Relaxed structures from a DFT study of Cu on Ga's site at the threading screw (c-type) dislocation in GaN (P63mc)

They can include metastable forms and reference structures, such as a clean host or a free molecule. Learned potentials proposed many of the starting structures, and made any amorphous part.

The defect in the dipole's cell (CuGa335N336, charge -1, net moment 1 μB), relaxed in r2SCAN:
672
Lattice="17.5781 -19.2567 2.5678 20.6375 19.2567 -2.5087 0 0 10.3674" pbc="T T T"
N 15.381 13.294 -1.382
N 16.968 10.532 -1.334
N 23.313 10.561 -1.303
N 24.893 13.33 -1.289
N 20.139 10.552 -1.24
N 18.543 13.313 -1.181
N 21.718 13.324 -1.155
N 23.287 16.094 -0.984
Ga 13.752 8.698 -0.914
Ga 26.524 8.725 -0.894
N 20.109 16.085 -0.936
Ga 15.346 11.452 -0.794
Ga 15.349 5.949 -0.657
Ga 24.935 5.975 -0.689
Ga 16.944 8.702 -0.681
Ga 23.334 8.723 -0.67
Ga 24.924 11.475 -0.732
Ga 20.139 8.716 -0.598
Ga 18.534 11.461 -0.613
Ga 21.73 11.47 -0.595
Ga 16.927 14.211 -0.563
Ga 18.548 5.961 -0.51
Ga 21.743 5.972 -0.518
Ga 20.12 14.214 -0.452
Ga 23.316 14.222 -0.505
Ga 23.349 3.231 -0.358
Ga 16.962 3.211 -0.328
Ga 20.158 3.22 -0.284
N 4.245 3.239 -0.245
Ga 18.504 16.958 -0.227
Ga 21.694 16.965 -0.216
Ga 12.2 0.462 0.021
Ga 15.393 0.467 -0.009
Ga 18.584 0.469 0
Ga 21.771 0.478 0.002
N 32.82 3.245 0.011
N 7.492 3.228 0.063
N 9.262 0.387 0.237
Ga 2.626 2.287 0.239
Ga 23.402 -2.264 0.373
Ga 5.823 2.286 0.358
Ga 34.446 2.27 0.397
N 28.258 -3.195 0.493
Ga 13.829 -2.282 0.482
N 9.051 5.947 0.505
N 31.23 5.976 0.471
Ga 26.593 -2.243 0.605
N 29.577 3.233 0.623
Ga 31.258 2.274 0.66
N 10.62 8.701 0.699
N 29.655 8.736 0.731
Ga 24.99 -5.015 0.779
N 8.947 -3.144 0.778
N 10.739 3.212 0.811
N 7.428 -5.923 0.92
Ga 12.244 -5.022 0.908
Ga 10.634 -2.243 0.939
Ga 9.049 2.385 0.875
Ga 7.392 5.031 0.876
Ga 32.871 5.027 0.852
N 28.062 5.974 0.917
N 12.223 5.942 0.974
N 13.794 8.695 1.042
Ga 10.65 -7.77 1.14
Ga 26.569 -7.784 1.082
N 26.484 8.736 1.062
Ga 28.156 -5.003 1.191
N 31.392 -3.188 1.155
Ga 8.986 7.778 1.152
N 15.391 11.44 1.16
N 24.897 11.499 1.223
N 5.81 -3.163 1.319
N 26.501 3.173 1.308
Ga 29.71 5.025 1.304
N 15.375 5.919 1.3
N 24.906 5.955 1.266
N 16.966 8.686 1.274
N 23.315 8.722 1.284
N 18.552 11.466 1.341
Ga 29.74 -7.79 1.449
Ga 9.062 -4.984 1.363
N 13.803 3.136 1.439
Ga 10.583 5.023 1.393
N 18.556 5.932 1.445
N 21.735 5.947 1.437
N 20.14 8.707 1.357
N 21.724 11.481 1.359
N 16.973 14.228 1.392
Ga 7.476 -7.771 1.496
N 34.515 -3.17 1.534
Ga 29.763 -2.165 1.498
Ga 12.164 7.787 1.539
Ga 28.114 7.803 1.538
N 20.134 14.238 1.502
N 23.305 14.254 1.45
N 16.978 3.164 1.629
N 23.342 3.181 1.599
Ga 31.325 -5.037 1.692
N 7.161 -0.369 1.668
N 28.291 0.354 1.674
N 20.161 3.177 1.673
Ga 13.756 10.537 1.651
Ga 26.521 10.566 1.713
N 18.539 16.995 1.728
N 21.706 17.002 1.739
Ga 5.873 -5.031 1.786
N 4.159 -0.39 1.812
Ga 28.14 2.287 1.793
Ga 26.536 5.047 1.795
Ga 15.348 7.783 1.841
Ga 24.933 7.807 1.84
Ga 15.363 13.26 1.85
Ga 7.393 -2.252 1.892
N 1.016 -0.408 1.863
N 32.881 -0.383 1.901
N 36.059 -0.409 1.937
N 15.419 0.394 1.948
N 24.996 0.407 1.925
Ga 13.754 5.027 1.869
Ga 16.949 10.528 1.897
Ga 23.332 10.559 1.926
Ga 24.924 13.319 1.938
N 12.253 0.29 1.977
N 18.597 0.417 1.957
N 21.788 0.422 1.96
Ga 18.547 7.79 1.997
Ga 21.741 7.803 1.997
Ga 20.138 10.548 1.99
Ga 18.534 13.291 2.049
N 29.556 -0.271 2.092
Ga 12.232 2.22 2.055
Ga 16.954 5.041 2.096
Ga 23.346 5.055 2.072
Ga 21.727 13.304 2.074
Ga 4.242 -2.279 2.193
Ga 32.891 -2.297 2.169
N 2.615 2.351 2.195
Ga 20.152 5.049 2.157
Ga 23.314 16.059 2.243
N 15.394 -16.026 2.316
N 18.605 -16.023 2.258
N 17.021 -2.336 2.277
N 20.214 -2.327 2.257
N 23.42 -2.325 2.332
Ga 8.804 0.344 2.313
Ga 15.386 2.288 2.316
Ga 24.957 2.305 2.256
N 5.802 2.379 2.308
Ga 20.116 16.045 2.292
N 13.839 -2.36 2.434
Ga 18.573 2.299 2.392
Ga 21.765 2.306 2.384
N 34.436 2.34 2.359
N 17 -13.288 2.507
N 20.21 -13.286 2.515
N 18.616 -5.07 2.483
N 21.815 -5.064 2.53
N 18.608 -10.548 2.608
N 17.012 -7.811 2.63
N 20.214 -7.807 2.617
N 15.421 -5.078 2.584
N 26.656 -2.346 2.582
Ga 2.592 0.461 2.597
Ga 5.712 0.473 2.589
N 31.223 2.444 2.643
N 13.792 -13.281 2.656
N 23.423 -13.291 2.695
N 15.404 -10.548 2.685
N 21.815 -10.547 2.686
N 25.014 -5.053 2.735
Ga 17.014 -0.452 2.697
Ga 20.197 -0.445 2.695
Ga 23.393 -0.433 2.713
Ga 26.605 -0.43 2.719
Ga 34.466 0.437 2.715
Ga 37.642 0.451 2.679
Ga 31.352 0.552 2.674
Ga 17.006 -16.974 2.811
N 13.813 -7.812 2.795
N 23.415 -7.802 2.755
Ga 13.85 -0.458 2.753
N 8.963 2.27 2.832
N 7.421 5.059 2.83
N 32.848 5.084 2.81
N 25.016 -10.553 2.919
N 12.2 -10.532 2.909
N 12.233 -5.088 2.861
N 10.68 -2.42 2.899
N 26.604 -7.801 3.038
Ga 18.623 -3.2 2.975
Ga 21.813 -3.188 3.008
Ga 4.197 3.211 2.981
Ga 15.412 -14.227 3.13
Ga 18.602 -14.222 3.065
N 10.609 -7.767 3.097
N 28.207 -5.066 3.148
Ga 15.448 -3.208 3.066
Ga 10.718 -0.533 3.108
N 9.032 7.765 3.111
Ga 21.79 -14.221 3.152
Ga 17.014 -11.472 3.239
Ga 20.2 -11.466 3.242
Ga 17.031 -5.959 3.203
Ga 20.214 -5.95 3.18
Ga 25.016 -3.164 3.179
Ga 32.863 3.2 3.241
Ga 15.431 -8.719 3.342
Ga 18.615 -8.712 3.257
Ga 21.799 -8.706 3.323
Ga 23.398 -5.94 3.308
N 9.009 -4.989 3.324
Ga 7.375 3.179 3.275
N 29.634 5.041 3.265
Ga 13.827 -11.468 3.388
Ga 23.384 -11.468 3.405
N 29.787 -7.803 3.407
Ga 13.855 -5.972 3.383
Ga 12.303 -3.239 3.365
N 10.628 4.97 3.355
Ga 24.977 -8.711 3.539
N 7.431 -7.751 3.454
N 29.945 -2.466 3.471
N 12.205 7.751 3.497
N 28.068 7.8 3.495
Ga 12.238 -8.703 3.569
Ga 26.564 -5.948 3.607
N 31.415 -5.088 3.643
N 13.79 10.528 3.607
Ga 10.649 -11.465 3.678
Ga 10.654 -5.932 3.726
N 5.841 -4.979 3.745
Ga 28.215 -3.225 3.696
N 27.957 2.269 3.748
Ga 8.979 5.925 3.729
Ga 31.287 5.946 3.696
N 26.486 10.567 3.669
N 13.798 4.985 3.827
N 26.461 5.047 3.751
N 15.378 7.763 3.797
N 24.895 7.805 3.795
N 15.374 13.303 3.801
Ga 9.062 -8.694 3.899
Ga 28.152 -8.713 3.872
N 7.426 -2.171 3.851
Ga 29.643 3.203 3.857
Ga 10.574 8.701 3.926
N 16.965 10.536 3.85
N 20.136 10.555 3.944
N 23.311 10.565 3.88
N 24.892 13.331 3.895
Ga 29.748 -5.967 4.04
Ga 9.077 -3.164 3.982
N 12.243 2.178 4
Ga 10.566 3.138 4.003
N 23.307 5.039 4.026
N 18.554 7.78 3.95
N 21.725 7.796 3.951
Ga 29.702 8.72 3.958
N 18.537 13.319 4.004
N 21.715 13.327 4.029
Ga 7.475 -5.929 4.147
N 32.98 -2.264 4.12
N 4.249 -2.232 4.149
N 16.969 5.012 4.051
N 20.142 5.027 4.111
Ga 28.11 5.968 4.145
Ga 29.73 -0.692 4.159
N 24.875 2.278 4.209
Ga 12.156 5.933 4.201
N 20.103 16.089 4.248
N 23.284 16.096 4.2
N 15.386 2.247 4.271
N 18.562 2.265 4.347
N 21.731 2.274 4.338
Ga 13.751 8.701 4.27
Ga 26.522 8.727 4.29
Ga 31.378 -3.297 4.412
Ga 15.343 11.459 4.39
Ga 5.891 -3.175 4.543
N 5.843 0.534 4.522
Ga 26.511 3.253 4.539
Ga 15.347 5.95 4.526
Ga 24.926 5.985 4.495
Ga 16.942 8.705 4.503
Ga 23.33 8.727 4.514
Ga 24.923 11.477 4.452
N 20.161 -0.483 4.649
N 31.315 0.431 4.622
N 2.636 0.5 4.55
N 37.661 0.49 4.634
Ga 20.136 8.719 4.586
Ga 18.531 11.465 4.571
Ga 21.728 11.472 4.589
Ga 16.92 14.22 4.623
N 13.778 -0.507 4.709
N 16.98 -0.49 4.652
N 23.312 -0.481 4.667
N 26.382 -0.495 4.676
N 34.479 0.479 4.67
Ga 13.746 3.2 4.661
Ga 18.545 5.963 4.673
Ga 21.738 5.976 4.666
Ga 20.117 14.217 4.732
Ga 23.315 14.223 4.679
N 17 -16.917 4.769
Ga 34.508 -3.223 4.763
Ga 23.334 3.239 4.825
N 18.602 -3.226 4.93
Ga 7.502 -0.403 4.906
Ga 27.98 0.521 4.878
N 4.244 3.238 4.939
Ga 16.958 3.213 4.855
Ga 20.151 3.224 4.9
N 18.601 -14.176 5.02
N 15.395 -3.23 5.023
N 21.806 -3.224 4.964
Ga 4.249 -0.449 5.045
Ga 18.495 16.963 4.959
Ga 21.69 16.967 4.968
N 15.402 -14.181 5.086
N 21.799 -14.168 5.105
N 20.214 -5.964 5.135
N 25.014 -3.223 5.138
Ga 1.044 -0.46 5.092
Ga 32.863 -0.498 5.116
N 10.464 -0.405 5.09
N 17.005 -11.443 5.194
N 20.208 -11.439 5.196
N 18.61 -8.704 5.211
N 17.007 -5.966 5.158
Ga 36.068 -0.475 5.167
Ga 12.198 0.463 5.205
Ga 15.389 0.468 5.175
Ga 18.574 0.47 5.185
Ga 21.745 0.481 5.188
Ga 24.883 0.509 5.159
N 7.492 3.228 5.247
N 32.798 3.203 5.2
N 13.804 -11.44 5.344
N 15.405 -8.703 5.297
N 21.815 -8.706 5.278
N 13.797 -5.96 5.34
N 23.42 -5.966 5.265
N 12.168 -3.203 5.329
N 23.41 -11.451 5.359
N 9.261 0.387 5.421
Ga 2.625 2.287 5.423
Ga 15.405 -16.062 5.541
Ga 18.593 -16.052 5.486
N 12.199 -8.698 5.526
N 25.017 -8.72 5.496
Ga 17.012 -2.283 5.505
Ga 20.201 -2.278 5.484
Ga 5.823 2.286 5.542
N 10.607 -11.457 5.635
N 26.62 -5.961 5.565
Ga 23.388 -2.265 5.556
Ga 34.445 2.258 5.582
Ga 17.006 -13.304 5.736
Ga 20.19 -13.297 5.744
N 10.591 -5.931 5.686
Ga 18.614 -5.034 5.713
N 28.248 -3.173 5.655
Ga 13.827 -2.282 5.666
N 9.051 5.947 5.689
N 31.229 5.966 5.653
Ga 18.606 -10.545 5.838
N 28.199 -8.73 5.829
Ga 20.206 -7.787 5.846
Ga 15.428 -5.037 5.814
Ga 21.802 -5.028 5.759
Ga 26.566 -2.242 5.782
Ga 31.246 2.181 5.842
N 29.59 3.196 5.806
Ga 13.828 -13.301 5.885
Ga 23.375 -13.303 5.921
Ga 15.422 -10.547 5.916
Ga 21.792 -10.543 5.915
N 9.019 -8.695 5.856
Ga 17.019 -7.791 5.861
N 10.62 8.701 5.882
N 29.656 8.732 5.915
Ga 13.833 -7.79 6.025
Ga 23.392 -7.785 5.984
N 29.789 -5.954 5.996
Ga 24.983 -5.016 5.963
N 8.947 -3.143 5.962
N 10.738 3.212 5.994
Ga 32.861 5.002 6.035
Ga 24.979 -10.553 6.146
Ga 12.237 -10.544 6.136
N 7.428 -5.922 6.104
Ga 12.244 -5.022 6.092
Ga 10.633 -2.243 6.123
Ga 9.049 2.385 6.059
Ga 7.392 5.031 6.06
N 28.068 5.962 6.1
N 12.222 5.942 6.158
N 13.793 8.696 6.226
N 26.487 8.732 6.246
Ga 10.649 -7.769 6.324
Ga 26.569 -7.78 6.265
N 31.367 -3.159 6.344
Ga 8.986 7.778 6.336
N 15.391 11.442 6.343
Ga 28.15 -4.987 6.372
N 24.898 11.497 6.407
Ga 9.061 -4.983 6.547
N 5.809 -3.162 6.503
N 26.498 3.175 6.498
Ga 29.715 5.004 6.481
N 15.374 5.919 6.484
N 24.907 5.956 6.451
N 16.966 8.687 6.457
N 20.14 8.708 6.54
N 23.315 8.722 6.468
N 18.551 11.469 6.525
N 21.724 11.482 6.543
Ga 29.739 -7.784 6.634
N 13.803 3.136 6.623
Ga 10.583 5.023 6.577
N 18.556 5.932 6.629
N 21.734 5.947 6.621
N 16.969 14.235 6.577
N 23.305 14.254 6.634
Ga 7.476 -7.77 6.68
N 34.5 -3.159 6.721
Ga 29.72 -2.171 6.749
Ga 12.164 7.787 6.723
Ga 28.116 7.795 6.72
N 20.133 14.24 6.686
N 16.977 3.165 6.813
N 23.34 3.181 6.783
Ga 13.755 10.539 6.834
Ga 31.319 -5.02 6.876
N 7.159 -0.37 6.852
N 28.239 0.348 6.858
N 20.16 3.177 6.857
Ga 26.522 10.563 6.897
N 18.536 16.998 6.913
N 21.705 17.003 6.923
Ga 5.872 -5.03 6.97
N 1.008 -0.407 7.048
N 4.156 -0.389 6.996
N 29.549 -0.246 7.042
Ga 28.14 2.284 6.981
Ga 26.536 5.048 6.983
Ga 15.348 7.783 7.025
Ga 24.933 7.807 7.025
Ga 15.361 13.262 7.033
Ga 7.392 -2.252 7.076
N 36.036 -0.405 7.125
N 32.793 -0.348 7.097
N 15.418 0.394 7.132
N 18.595 0.417 7.141
N 21.784 0.423 7.147
N 24.99 0.408 7.122
Ga 13.754 5.027 7.053
Ga 16.948 10.529 7.08
Ga 23.332 10.559 7.11
Ga 24.924 13.318 7.122
N 12.253 0.29 7.161
Ga 12.232 2.22 7.24
Ga 18.546 7.791 7.181
Ga 21.741 7.803 7.181
Ga 20.137 10.549 7.174
Ga 18.532 13.295 7.232
Ga 16.954 5.041 7.28
Ga 20.152 5.049 7.342
Ga 23.346 5.055 7.257
Ga 21.727 13.304 7.257
N 18.604 -16.024 7.442
Ga 4.24 -2.279 7.377
N 20.21 -2.327 7.44
Ga 32.872 -2.269 7.354
Ga 24.955 2.307 7.443
N 2.613 2.351 7.379
Ga 23.313 16.058 7.426
N 15.39 -16.031 7.498
N 17.019 -2.336 7.461
N 23.411 -2.325 7.515
Ga 8.803 0.344 7.497
Ga 15.386 2.288 7.5
N 34.431 2.345 7.539
N 5.801 2.379 7.492
Ga 20.114 16.046 7.475
N 13.838 -2.36 7.618
Ga 18.572 2.299 7.576
Ga 21.764 2.306 7.569
N 16.997 -13.291 7.691
N 20.208 -13.286 7.699
N 18.614 -5.071 7.667
N 21.812 -5.064 7.714
N 13.785 -13.294 7.842
N 18.606 -10.55 7.792
N 17.01 -7.813 7.814
N 20.212 -7.808 7.8
N 15.42 -5.079 7.768
N 26.634 -2.349 7.758
Ga 2.587 0.461 7.78
Ga 5.71 0.473 7.773
N 31.208 2.397 7.833
N 23.422 -13.292 7.879
N 15.401 -10.553 7.87
N 21.813 -10.548 7.87
N 23.412 -7.804 7.939
N 25.007 -5.056 7.919
Ga 13.849 -0.458 7.937
Ga 17.013 -0.452 7.881
Ga 20.196 -0.445 7.88
Ga 23.393 -0.433 7.9
Ga 26.621 -0.434 7.911
Ga 34.419 0.442 7.887
Ga 37.629 0.452 7.862
Ga 17.004 -16.976 7.995
N 13.812 -7.814 7.979
N 12.232 -5.089 8.044
Ga 31.166 0.496 7.97
N 8.962 2.27 8.015
N 7.42 5.058 8.014
N 32.841 5.071 7.989
N 25.014 -10.556 8.102
N 12.199 -10.537 8.093
N 10.679 -2.42 8.083
Ga 18.601 -14.223 8.249
N 26.599 -7.806 8.221
Ga 15.447 -3.209 8.25
Ga 18.621 -3.2 8.159
Ga 21.809 -3.189 8.192
Ga 4.196 3.211 8.165
Ga 15.409 -14.232 8.315
Ga 21.789 -14.222 8.335
N 10.609 -7.769 8.281
N 28.19 -5.071 8.329
Ga 10.717 -0.534 8.292
N 9.031 7.764 8.294
Ga 17.012 -11.474 8.423
Ga 20.199 -11.467 8.426
Ga 18.613 -8.713 8.441
Ga 17.029 -5.961 8.387
Ga 20.211 -5.951 8.364
Ga 25.007 -3.167 8.362
Ga 32.847 3.18 8.416
N 29.638 5.041 8.442
Ga 15.429 -8.722 8.526
Ga 21.798 -8.708 8.507
Ga 23.393 -5.943 8.492
N 9.009 -4.99 8.508
Ga 12.303 -3.239 8.548
Ga 7.374 3.178 8.459
N 10.628 4.97 8.539
Ga 13.823 -11.476 8.572
Ga 23.383 -11.469 8.589
N 7.432 -7.753 8.638
N 29.785 -7.8 8.59
Ga 13.854 -5.974 8.567
Ga 24.975 -8.714 8.723
N 29.884 -2.499 8.651
N 12.206 7.749 8.681
N 28.069 7.797 8.677
Ga 12.238 -8.706 8.753
Ga 26.557 -5.955 8.789
N 31.415 -5.088 8.823
N 13.793 10.524 8.79
Ga 10.649 -11.473 8.861
Ga 10.654 -5.934 8.91
N 5.842 -4.979 8.928
Ga 28.187 -3.228 8.896
N 28.001 2.232 8.934
N 26.474 5.03 8.938
Ga 8.979 5.924 8.913
Ga 31.289 5.945 8.879
N 26.487 10.565 8.853
N 7.426 -2.172 9.035
Ga 29.656 3.206 9.035
N 13.799 4.984 9.011
N 15.379 7.761 8.981
N 24.899 7.798 8.98
Ga 9.062 -8.697 9.083
Ga 28.15 -8.713 9.055
N 18.556 7.777 9.134
N 21.728 7.792 9.135
Ga 10.574 8.698 9.109
Ga 29.702 8.718 9.141
Ga 29.743 -5.96 9.217
Ga 9.077 -3.165 9.166
N 12.244 2.177 9.184
Ga 10.567 3.138 9.187
N 16.971 5.01 9.235
N 23.314 5.033 9.21
Ga 7.475 -5.931 9.33
N 4.249 -2.233 9.333
N 32.969 -2.239 9.305
N 20.146 5.024 9.295
Ga 28.115 5.965 9.329
N 24.895 2.272 9.394
Ga 12.156 5.931 9.385
N 15.388 2.247 9.454
N 18.568 2.264 9.531
N 21.742 2.272 9.523
Ga 31.359 -3.289 9.578
Cu 30.048 -0.86 9.586
Ga 5.891 -3.176 9.727
N 2.637 0.501 9.733
N 5.844 0.534 9.706
Ga 26.542 3.225 9.72
N 16.987 -0.489 9.837
N 20.178 -0.481 9.835
N 34.486 0.496 9.842
N 37.663 0.493 9.817
Ga 13.748 3.199 9.845
Ga 34.498 -3.213 9.943
N 13.781 -0.507 9.893
N 23.356 -0.478 9.854
N 26.507 -0.481 9.878
N 16.996 -16.917 9.952
Ga 28.196 0.442 10.014
N 31.312 0.556 9.972
N 18.607 -3.225 10.114
N 21.816 -3.221 10.149
Ga 7.503 -0.403 10.09
N 18.6 -14.176 10.203
N 15.397 -3.23 10.207
Ga 4.25 -0.449 10.229
N 15.4 -14.182 10.27
N 21.798 -14.168 10.289
N 17.009 -5.966 10.341
N 20.216 -5.963 10.319
N 25.032 -3.217 10.325
Ga 1.044 -0.46 10.275
Ga 32.869 -0.461 10.303
Ga 36.068 -0.468 10.344
N 10.465 -0.405 10.273
Ga 24.954 0.499 10.328
N 17.005 -11.443 10.377
N 20.207 -11.439 10.38
N 18.611 -8.703 10.394
N 23.424 -5.964 10.449
N 23.41 -11.451 10.543
N 13.802 -11.444 10.527
N 15.405 -8.704 10.48
N 21.816 -8.705 10.462
N 13.798 -5.96 10.524
N 12.169 -3.203 10.512
Ga 15.4 -16.064 10.726
Ga 18.591 -16.053 10.67
N 12.2 -8.698 10.71
N 25.016 -8.722 10.68
N 26.622 -5.967 10.749
Ga 17.015 -2.283 10.689
Ga 20.207 -2.278 10.668
N 10.609 -11.458 10.818
Ga 17.005 -13.305 10.92
Ga 20.19 -13.297 10.927
N 10.591 -5.932 10.87
Ga 18.616 -5.033 10.896
Ga 21.806 -5.026 10.943
Ga 18.605 -10.545 11.022
N 9.02 -8.696 11.039
N 28.199 -8.733 11.013
Ga 17.019 -7.791 11.044
Ga 20.207 -7.786 11.03
Ga 15.429 -5.037 10.998
Ga 13.822 -13.308 11.065
Ga 23.374 -13.303 11.105
Ga 15.421 -10.549 11.098
Ga 21.793 -10.543 11.099
Ga 13.833 -7.79 11.209
Ga 23.394 -7.784 11.167
N 29.795 -5.964 11.176
Ga 24.979 -10.554 11.33
Ga 12.237 -10.545 11.32
